Calculated properties

| compound | system | method | remark | result |
|---|---|---|---|---|
| adsorbate-free Si(001)-(2×1) strained biaxially by −3.0% in the surface plane | reaction SiHCl3(g) → SiHCl2* + Cl* (dissociative adsorption; the two halves go to the two atoms of one dimer) at whichever two nearby dimer atoms give the lowest path (bare Si and bare Si), 2.22 nm² slab cell | HSE06-D3(BJ)//r2SCAN+rVV10 | not checked against measurements | adsorption energy of the reactant before it reacts (negative values mean binding) -0.58 eV; reaction energy ΔE, separated reactants → product -2.64 eV |
| (101) surface of α-cristobalite SiO2 with a single-silanol density of 4.9 nm⁻² | etch step (*O)3SiCl + HCl(g) → (*O)2SiCl2 + *OH (HCl breaking the Si-O back bond), periodic slab with a lateral area of 1.63 nm² | RPBE//r2SCAN+rVV10 | not checked against measurements | ΔE_ads prior to reaction (< 0 when bound) -0.07 eV; ΔE (separated reactants → product) 1.32 eV; ΔE_rxn (separated reactants → product, best site found) 0.57 eV |